Relaxed structures from a DFT study of Si on Ge's site at the perfect screw dislocation in Ge (Fd-3m)

They can include metastable forms and reference structures, such as a clean host or a free molecule. Learned potentials proposed many of the starting structures, and made any amorphous part.

The defect in the dipole's cell (Ge575Si, charge -2), relaxed in r2SCAN:
576
Lattice="21.2816 -19.7002 2.0054 20.7081 19.7002 -2.014 0 0 16.0607" pbc="T T T"
Ge 30.174 10.252 -1.006
Ge 27.84 9.48 -0.772
Ge 13.866 6.905 -0.66
Ge 13.872 9.365 -0.724
Ge 25.523 6.195 -0.562
Ge 16.19 10.205 -0.583
Ge 23.176 10.287 -0.566
Ge 16.19 12.664 -0.552
Ge 25.49 13.592 -0.606
Ge 18.555 6.137 -0.488
Ge 20.869 6.983 -0.476
Ge 20.86 9.442 -0.52
Ge 23.17 12.748 -0.515
Ge 18.504 13.507 -0.472
Ge 18.587 3.68 -0.339
Ge 18.475 15.966 -0.336
Ge 20.781 16.822 -0.313
Ge 20.718 19.277 -0.058
Ge 16.448 0.379 -0.033
Ge 40.812 0.402 0
Ge 14.19 -0.477 0.053
Ge 5.838 0.479 0.096
Ge 30.072 0.545 0.285
Ge 25.758 -3.662 0.401
Ge 14.118 -2.941 0.369
Ge 5.71 2.925 0.376
Ge 36.069 3.617 0.389
Ge 33.757 2.747 0.521
Ge 28.078 -2.816 0.552
Ge 8.043 3.671 0.621
Ge 11.828 -6.297 0.742
Ge 11.839 -3.876 0.659
Ge 8.047 6.15 0.731
Ge 30.462 -6.971 0.874
Ge 31.352 6.968 0.88
Ge 10.361 9.418 1.01
Ge 31.359 9.428 0.951
Ge 9.474 -6.989 1.08
Ge 10.362 6.952 1.089
Ge 32.778 -6.171 1.232
Ge 28.998 6.275 1.216
Ge 12.697 10.191 1.239
Ge 32.782 -3.693 1.333
Ge 28.987 3.854 1.3
Ge 26.678 10.29 1.287
Ge 26.678 12.759 1.348
Ge 7.067 -2.769 1.437
Ge 12.754 2.796 1.405
Ge 15.051 6.106 1.398
Ge 17.364 9.4 1.442
Ge 24.351 9.473 1.424
Ge 15.015 13.48 1.444
Ge 22.043 6.168 1.539
Ge 17.371 6.941 1.493
Ge 24.358 7.013 1.456
Ge 19.681 10.244 1.487
Ge 19.672 12.702 1.53
Ge 21.985 13.547 1.518
Ge 4.754 -3.639 1.568
Ge 35.114 -2.946 1.583
Ge 26.707 2.92 1.589
Ge 15.071 3.644 1.556
Ge 10.755 -0.57 1.673
Ge 19.761 2.857 1.704
Ge 22.067 3.707 1.681
Ge 21.95 16.005 1.664
Ge 34.986 -0.5 1.861
Ge 26.636 0.457 1.905
Ge 17.542 -0.454 2.036
Ge 24.378 -0.398 1.992
Ge 2.292 0.438 1.987
Ge 12.972 0.369 1.969
Ge 19.843 0.403 1.981
Ge 37.302 0.371 1.98
Ge 6.968 -0.34 2.129
Ge 20.04 -16.843 2.269
Ge 22.343 -15.985 2.29
Ge 22.24 -3.699 2.297
Ge 17.596 -2.911 2.272
Ge 24.545 -2.845 2.339
Ge 37.255 2.821 2.346
Ge 22.32 -13.527 2.43
Ge 19.956 -7.002 2.435
Ge 22.27 -6.156 2.447
Ge 15.291 -3.758 2.378
Ge 4.541 3.744 2.388
Ge 17.655 -12.768 2.473
Ge 24.634 -12.683 2.511
Ge 17.649 -10.307 2.524
Ge 24.634 -10.224 2.542
Ge 19.965 -9.462 2.478
Ge 15.302 -6.215 2.521
Ge 15.335 -13.613 2.564
Ge 26.958 -6.921 2.619
Ge 10.626 -2.898 2.604
Ge 12.985 -9.5 2.731
Ge 26.951 -9.379 2.683
Ge 12.99 -7.049 2.737
Ge 29.315 -3.652 2.693
Ge 32.546 3.637 2.657
Ge 29.295 -6.124 2.819
Ge 9.199 3.007 2.755
Ge 32.544 6.104 2.808
Ge 30.098 0.593 2.929
Ge 9.101 0.597 3.047
Ge 30.177 10.265 3.014
Ge 33.983 -7.056 3.237
Ge 8.302 -6.128 3.157
Ge 30.197 3.003 3.223
Ge 11.549 6.112 3.167
Ge 8.318 -3.655 3.284
Ge 11.549 3.642 3.317
Ge 27.845 7.019 3.288
Ge 13.866 9.396 3.301
Ge 27.847 9.48 3.274
Ge 31.626 -2.899 3.366
Ge 13.872 6.931 3.364
Ge 16.192 10.212 3.434
Ge 23.173 10.279 3.447
Ge 25.486 13.58 3.396
Ge 18.547 6.129 3.526
Ge 25.523 6.201 3.461
Ge 20.863 6.976 3.535
Ge 20.856 9.435 3.493
Ge 16.184 12.669 3.463
Ge 23.168 12.739 3.497
Ge 18.498 13.515 3.546
Ge 36.286 -3.763 3.588
Ge 3.546 -2.838 3.635
Ge 16.265 2.819 3.623
Ge 25.54 3.744 3.591
Ge 38.592 -2.914 3.696
Ge 23.237 2.893 3.711
Ge 18.576 3.67 3.673
Ge 18.474 15.975 3.687
Ge 20.777 16.826 3.708
Ge 38.537 -0.456 3.932
Ge 27.968 -0.344 3.857
Ge 3.381 -0.392 3.985
Ge 21.007 -0.421 4.02
Ge 16.309 0.371 3.989
Ge 23.29 0.439 3.989
Ge 33.971 0.366 3.995
Ge 40.837 0.401 3.987
Ge 20.695 19.279 3.986
Ge 13.991 -0.494 4.101
Ge 5.637 0.465 4.077
Ge 23.52 -16.808 4.271
Ge 18.861 -16.032 4.312
Ge 18.767 -3.731 4.297
Ge 21.073 -2.877 4.274
Ge 31.756 -0.573 4.298
Ge 21.148 -12.722 4.448
Ge 18.791 -6.19 4.436
Ge 25.746 -3.641 4.414
Ge 14.117 -2.941 4.384
Ge 5.708 2.926 4.392
Ge 36.065 3.639 4.418
Ge 18.832 -13.571 4.458
Ge 25.807 -13.5 4.522
Ge 21.141 -10.261 4.489
Ge 16.48 -9.492 4.548
Ge 23.46 -9.417 4.533
Ge 16.477 -7.032 4.516
Ge 23.455 -6.955 4.481
Ge 28.061 -2.775 4.542
Ge 14.164 -12.792 4.621
Ge 25.774 -6.108 4.579
Ge 11.784 -3.689 4.636
Ge 33.749 2.789 4.571
Ge 28.129 -12.685 4.694
Ge 14.165 -10.336 4.688
Ge 28.13 -10.228 4.707
Ge 11.783 -6.168 4.744
Ge 7.987 3.859 4.677
Ge 8.002 6.279 4.761
Ge 30.466 -6.986 4.895
Ge 31.358 6.95 4.885
Ge 30.459 -9.446 4.966
Ge 10.365 9.428 5.027
Ge 31.356 9.415 4.96
Ge 9.468 -6.97 5.105
Ge 10.357 6.968 5.098
Ge 32.822 -6.298 5.231
Ge 29.043 6.148 5.245
Ge 32.837 -3.878 5.316
Ge 12.694 10.21 5.285
Ge 26.66 10.315 5.301
Ge 7.074 -2.809 5.417
Ge 12.765 2.757 5.45
Ge 29.041 3.669 5.354
Ge 15.05 6.091 5.414
Ge 24.345 9.472 5.44
Ge 26.661 12.771 5.367
Ge 17.37 6.936 5.509
Ge 24.349 7.012 5.473
Ge 17.364 9.398 5.457
Ge 19.684 10.242 5.501
Ge 19.676 12.703 5.541
Ge 15.018 13.48 5.467
Ge 21.992 13.551 5.53
Ge 4.758 -3.659 5.569
Ge 35.116 -2.945 5.596
Ge 26.708 2.923 5.605
Ge 15.079 3.623 5.576
Ge 22.035 6.171 5.553
Ge 9.07 0.552 5.69
Ge 19.754 2.858 5.716
Ge 22.06 3.713 5.692
Ge 21.961 16.012 5.677
Ge 35.188 -0.485 5.91
Ge 26.835 0.476 5.888
Ge 17.536 -0.457 6.001
Ge 6.854 -0.386 5.993
Ge 24.517 -0.389 6.001
Ge 19.819 0.402 5.969
Ge 37.443 0.373 6.002
Ge 12.857 0.325 6.132
Ge 2.287 0.436 6.056
Ge 20.046 -16.846 6.279
Ge 22.35 -15.994 6.301
Ge 22.251 -3.688 6.317
Ge 17.588 -2.912 6.278
Ge 22.327 -13.534 6.443
Ge 15.286 -3.764 6.397
Ge 24.563 -2.836 6.368
Ge 37.277 2.818 6.352
Ge 4.539 3.743 6.401
Ge 17.657 -12.758 6.491
Ge 24.641 -12.689 6.526
Ge 17.652 -10.298 6.542
Ge 19.969 -9.454 6.496
Ge 19.962 -6.994 6.454
Ge 15.302 -6.221 6.528
Ge 22.278 -6.148 6.465
Ge 15.339 -13.599 6.592
Ge 24.633 -10.231 6.556
Ge 26.953 -6.949 6.627
Ge 9.199 2.878 6.622
Ge 12.979 -9.5 6.714
Ge 26.958 -9.415 6.691
Ge 12.981 -7.04 6.7
Ge 29.276 -3.66 6.675
Ge 32.507 3.636 6.705
Ge 29.276 -6.13 6.827
Ge 10.627 -3.024 6.766
Ge 32.524 6.108 6.833
Ge 31.725 -0.616 6.942
Ge 30.174 10.252 7.024
Ge 10.727 -0.614 7.06
Ge 8.281 -6.124 7.181
Ge 31.625 -3.025 7.24
Ge 11.529 6.106 7.175
Ge 33.977 -7.034 7.303
Ge 8.279 -3.657 7.331
Ge 11.51 3.633 7.299
Ge 27.836 7.028 7.253
Ge 13.871 9.366 7.312
Ge 27.84 9.479 7.258
Ge 30.199 2.88 7.385
Ge 13.866 6.906 7.374
Ge 16.19 10.205 7.449
Ge 25.49 13.592 7.424
Ge 18.555 6.137 7.543
Ge 25.523 6.195 7.468
Ge 20.86 9.442 7.511
Ge 23.176 10.287 7.464
Ge 16.19 12.664 7.478
Ge 23.17 12.748 7.516
Ge 36.282 -3.764 7.599
Ge 3.568 -2.841 7.642
Ge 16.283 2.826 7.649
Ge 25.535 3.739 7.611
Ge 20.869 6.982 7.554
Ge 18.503 13.507 7.56
Ge 38.585 -2.913 7.722
Ge 23.229 2.892 7.717
Ge 18.587 3.68 7.692
Ge 18.475 15.966 7.7
Ge 20.78 16.822 7.72
Ge 33.857 0.321 7.859
Ge 38.531 -0.458 8
Ge 3.522 -0.391 8.008
Ge 20.983 -0.422 8.008
Ge 27.854 -0.388 8.02
Ge 16.448 0.379 7.997
Ge 23.284 0.435 7.954
Ge 40.813 0.403 8.031
Ge 20.718 19.277 7.974
Ge 14.19 -0.477 8.083
Ge 5.837 0.479 8.127
Ge 23.514 -16.805 8.297
Ge 18.872 -16.024 8.323
Ge 18.758 -3.726 8.309
Ge 21.064 -2.876 8.285
Ge 30.071 0.551 8.315
Ge 25.759 -3.661 8.435
Ge 14.118 -2.94 8.399
Ge 5.71 2.925 8.406
Ge 36.07 3.619 8.419
Ge 18.84 -13.567 8.47
Ge 25.81 -13.499 8.546
Ge 21.153 -12.721 8.458
Ge 21.144 -10.262 8.502
Ge 23.461 -9.419 8.547
Ge 16.468 -7.033 8.532
Ge 23.454 -6.959 8.497
Ge 18.782 -6.186 8.45
Ge 14.147 -12.778 8.641
Ge 16.474 -9.492 8.565
Ge 25.774 -6.123 8.592
Ge 28.078 -2.813 8.591
Ge 33.758 2.749 8.552
Ge 14.147 -10.31 8.702
Ge 11.839 -3.876 8.689
Ge 8.043 3.672 8.652
Ge 28.124 -12.663 8.761
Ge 28.127 -10.21 8.753
Ge 11.828 -6.297 8.773
Ge 8.047 6.151 8.761
Ge 30.463 -6.969 8.905
Ge 31.352 6.969 8.911
Ge 30.464 -9.436 8.983
Ge 10.361 9.421 9.04
Ge 31.359 9.428 8.981
Ge 9.474 -6.989 9.11
Ge 10.362 6.954 9.12
Ge 28.998 6.275 9.248
Ge 32.778 -6.168 9.261
Ge 28.987 3.854 9.333
Ge 12.695 10.201 9.274
Ge 26.678 10.29 9.317
Ge 32.781 -3.69 9.377
Ge 12.753 2.796 9.436
Ge 15.052 6.106 9.43
Ge 26.678 12.759 9.378
Ge 7.067 -2.769 9.467
Ge 17.372 6.941 9.524
Ge 24.358 7.013 9.487
Ge 17.364 9.4 9.473
Ge 24.351 9.473 9.454
Ge 19.681 10.243 9.518
Ge 15.014 13.48 9.472
Ge 21.985 13.547 9.548
Ge 4.754 -3.639 9.598
Ge 35.114 -2.945 9.611
Ge 26.707 2.921 9.62
Ge 15.071 3.644 9.587
Ge 22.043 6.167 9.57
Ge 19.672 12.702 9.561
Ge 10.755 -0.57 9.704
Ge 19.761 2.857 9.735
Ge 22.067 3.707 9.711
Ge 21.951 16.005 9.696
Ge 34.986 -0.499 9.891
Ge 26.636 0.458 9.936
Ge 24.378 -0.397 10.022
Ge 2.292 0.439 10.018
Ge 12.972 0.369 10
Ge 19.843 0.403 10.012
Ge 37.301 0.371 10.01
Ge 17.542 -0.454 10.066
Ge 6.968 -0.34 10.159
Ge 20.04 -16.842 10.3
Ge 22.344 -15.985 10.321
Ge 22.239 -3.699 10.328
Ge 17.596 -2.912 10.302
Ge 15.291 -3.758 10.409
Ge 24.543 -2.844 10.371
Ge 37.255 2.821 10.376
Ge 4.542 3.745 10.418
Ge 22.321 -13.526 10.46
Ge 17.655 -12.768 10.503
Ge 24.635 -12.683 10.542
Ge 19.965 -9.461 10.509
Ge 19.956 -7.002 10.465
Ge 22.27 -6.156 10.477
Ge 15.335 -13.612 10.595
Ge 17.649 -10.307 10.555
Ge 24.635 -10.223 10.572
Ge 26.959 -6.92 10.65
Ge 15.302 -6.215 10.551
Ge 10.626 -2.898 10.634
Ge 26.952 -9.378 10.713
Ge 29.327 -3.654 10.733
Ge 32.546 3.636 10.689
Ge 12.985 -9.5 10.761
Ge 12.99 -7.049 10.767
Ge 9.199 3.008 10.785
Ge 32.544 6.104 10.839
Ge 29.297 -6.124 10.852
Ge 30.101 0.586 10.959
Ge 30.177 10.265 11.045
Ge 9.101 0.597 11.077
Ge 8.302 -6.128 11.187
Ge 11.549 6.113 11.197
Ge 33.978 -7.043 11.274
Ge 8.318 -3.655 11.315
Ge 30.199 2.997 11.254
Ge 11.549 3.643 11.348
Ge 27.845 7.019 11.319
Ge 13.866 9.399 11.331
Ge 27.847 9.48 11.305
Ge 31.645 -2.922 11.435
Ge 13.872 6.933 11.395
Ge 25.486 13.58 11.427
Ge 25.523 6.201 11.491
Ge 20.856 9.435 11.523
Ge 16.191 10.213 11.464
Ge 23.173 10.279 11.478
Ge 16.183 12.67 11.493
Ge 23.168 12.738 11.527
Ge 36.275 -3.764 11.62
Ge 25.54 3.744 11.622
Ge 18.548 6.129 11.556
Ge 20.863 6.976 11.565
Ge 18.497 13.515 11.576
Ge 38.583 -2.916 11.729
Ge 3.547 -2.838 11.665
Ge 16.265 2.818 11.654
Ge 23.237 2.893 11.741
Ge 18.576 3.669 11.703
Ge 18.471 15.974 11.716
Ge 20.775 16.826 11.738
Ge 27.969 -0.346 11.887
Ge 38.534 -0.457 11.963
Ge 3.381 -0.392 12.016
Ge 16.309 0.37 12.019
Ge 23.29 0.439 12.019
Ge 33.969 0.365 12.025
Ge 40.835 0.4 12.018
Ge 20.694 19.279 12.017
Ge 13.991 -0.494 12.132
Ge 21.007 -0.421 12.05
Ge 5.637 0.465 12.108
Ge 23.521 -16.807 12.302
Ge 18.861 -16.032 12.342
Ge 18.766 -3.732 12.328
Ge 21.072 -2.877 12.304
Ge 31.758 -0.581 12.333
Ge 25.747 -3.641 12.443
Ge 14.117 -2.942 12.414
Ge 5.708 2.926 12.422
Ge 36.064 3.638 12.448
Ge 18.832 -13.571 12.489
Ge 21.148 -12.722 12.478
Ge 21.141 -10.261 12.519
Ge 16.477 -7.032 12.546
Ge 23.455 -6.955 12.511
Ge 18.791 -6.19 12.466
Ge 25.808 -13.498 12.553
Ge 16.48 -9.492 12.579
Ge 23.46 -9.417 12.564
Ge 25.774 -6.108 12.609
Ge 28.062 -2.776 12.573
Ge 33.749 2.788 12.602
Ge 14.164 -12.792 12.652
Ge 28.131 -12.681 12.724
Ge 14.165 -10.336 12.719
Ge 28.134 -10.223 12.737
Ge 11.784 -3.689 12.666
Ge 7.987 3.86 12.707
Ge 11.783 -6.168 12.774
Ge 8.003 6.28 12.792
Ge 30.475 -6.976 12.927
Ge 31.358 6.95 12.915
Ge 30.465 -9.438 12.997
Ge 31.356 9.414 12.991
Ge 9.468 -6.97 13.136
Ge 10.358 6.969 13.128
Ge 10.366 9.429 13.057
Ge 32.824 -6.247 13.264
Ge 29.043 6.147 13.275
Ge 12.693 10.217 13.311
Ge 26.66 10.316 13.331
Si 32.835 -3.868 13.352
Ge 7.075 -2.809 13.447
Ge 29.042 3.666 13.384
Ge 15.051 6.09 13.442
Ge 26.661 12.772 13.398
Ge 12.765 2.756 13.48
Ge 17.37 6.936 13.539
Ge 24.349 7.012 13.504
Ge 17.365 9.398 13.486
Ge 24.345 9.472 13.471
Ge 19.684 10.242 13.531
Ge 15.017 13.481 13.499
Ge 4.759 -3.659 13.6
Ge 35.078 -2.96 13.623
Ge 26.708 2.922 13.635
Ge 15.079 3.622 13.606
Ge 22.035 6.171 13.584
Ge 19.676 12.703 13.571
Ge 21.992 13.551 13.56
Ge 9.07 0.552 13.72
Ge 19.754 2.858 13.746
Ge 22.06 3.713 13.723
Ge 21.962 16.012 13.706
Ge 35.181 -0.495 13.939
Ge 26.835 0.475 13.917
Ge 17.536 -0.458 14.031
Ge 6.854 -0.386 14.023
Ge 24.517 -0.389 14.031
Ge 19.819 0.402 14
Ge 37.438 0.366 14.032
Ge 2.287 0.435 14.086
Ge 12.857 0.325 14.163
Ge 20.046 -16.847 14.31
Ge 22.35 -15.995 14.332
Ge 22.25 -3.688 14.347
Ge 17.588 -2.912 14.309
Ge 15.286 -3.764 14.428
Ge 24.562 -2.837 14.396
Ge 37.274 2.813 14.382
Ge 4.538 3.742 14.431
Ge 22.327 -13.535 14.473
Ge 17.657 -12.759 14.522
Ge 19.969 -9.454 14.527
Ge 19.962 -6.995 14.485
Ge 22.278 -6.148 14.495
Ge 15.339 -13.6 14.623
Ge 24.641 -12.689 14.557
Ge 17.652 -10.299 14.572
Ge 24.634 -10.231 14.586
Ge 15.302 -6.221 14.558
Ge 12.979 -9.5 14.745
Ge 26.959 -9.415 14.721
Ge 12.98 -7.04 14.731
Ge 26.952 -6.95 14.658
Ge 29.284 -3.662 14.701
Ge 9.199 2.878 14.652
Ge 32.507 3.635 14.734
Ge 10.627 -3.024 14.797
Ge 29.275 -6.131 14.856
Ge 32.524 6.107 14.864
Ge 31.726 -0.623 14.971
Ge 10.727 -0.614 15.09
Ge 8.281 -6.124 15.212
Ge 31.646 -3.041 15.241
Ge 11.529 6.106 15.205
Ge 33.975 -7.024 15.329
Ge 11.51 3.633 15.329
Ge 27.836 7.028 15.282
Ge 8.279 -3.657 15.361
Ge 30.2 2.875 15.415
Ge 36.272 -3.764 15.625
Ge 25.535 3.738 15.641
Ge 38.578 -2.913 15.749
Ge 3.568 -2.841 15.671
Ge 16.283 2.826 15.679
Ge 23.229 2.892 15.748
Ge 33.857 0.317 15.889
Ge 38.53 -0.46 16.03
Ge 3.522 -0.391 16.038
Ge 20.983 -0.422 16.038
Ge 27.854 -0.389 16.05
Ge 23.284 0.435 15.984
Ge 23.514 -16.806 16.327
Ge 18.759 -3.726 16.339
Ge 21.064 -2.876 16.316
Ge 18.87 -16.027 16.353
Ge 18.839 -13.569 16.5
Ge 21.152 -12.722 16.488
Ge 21.143 -10.263 16.532
Ge 23.453 -6.96 16.527
Ge 18.782 -6.187 16.481
Ge 25.81 -13.5 16.577
Ge 16.474 -9.493 16.595
Ge 23.46 -9.419 16.577
Ge 16.468 -7.033 16.563
Ge 25.773 -6.123 16.622
Ge 14.147 -12.779 16.671
Ge 14.147 -10.311 16.732
Ge 28.124 -12.664 16.791
Ge 28.127 -10.21 16.783
Ge 30.464 -9.437 17.013
